Simulation summary

HSE06 gives the (100) facet of SrMgAu5 [I-4m2, tetragonal] (14.3 Å film) (remark: doubtful: it includes the strain energy of another functional's geometry) a surface energy of 0.87 J/m2.
HSE06 gives Ti2MoFe [P4/mmm, tetragonal] an electronic density of states near the Fermi level (within about 0.2 eV) of 0.653 states/eV per atom and a mean Fermi velocity ⟨vF⟩ of 5.672 10⁵ m/s.
HSE06 gives Cs2Tl3I2Br3 [C2/m, monoclinic] a computed energy band gap of 3.53 eV.
PBEsol predicts that the (100) facet of CoPd5 [Cmmm, orthorhombic] (5.7 Å film) has an electronic density of states near the Fermi level (within about 0.2 eV) of 1.466 states/eV per atom, a degree of spin polarisation around EF of -50.07 % and a largest on-site spin moment of 2.237 μB.
MS0 gives the (100) facet of Nb2Co2In [P4/mbm, tetragonal] (3.5 Å film) a magnetization M of 0.67 μB/atom.
r²SCAN gives the (11-20) facet of Co2PtTe6 [P-31m, trigonal] (10.0 Å film) a mean nearest-neighbour distance of 2.506 Å, a slab thickness between the outermost nuclei of 8.601 Å and a separation of the closest pair of atoms of 2.433 Å.
HSE06 predicts that a neutral gallium vacancy (VGa) (8-fold site) in CaRhGa3 [I4mm, tetragonal] (25-atom cell, from the pure elements) (remark: doubtful: it includes the strain energy of another functional's geometry) has a ΔEf of 1.39 eV.
WC predicts that the (11-20) facet of Rb2RhF6 [P-3m1, trigonal] (5.9 Å film) has a magnetization M of 0.11 μB/atom.
r²SCAN gives Cd2Hg2ZnSe5 [Cm] a formation enthalpy of -0.56 eV per atom.
HSE06 gives K2In2I5Br [P1, triclinic] a computed energy band gap of 1.47 eV.
HSE06 gives the (11-20) facet of CsO3Br [R3m, rhombohedral] (12.9 Å film) a surface energy of 0.14 J/m2.
r²SCAN+D3(BJ)-ATM predicts that the (11-20) facet of Ca3SeC3 [P-6m2, hexagonal] (4.0 Å film) has a surface energy of 0.80 J/m2.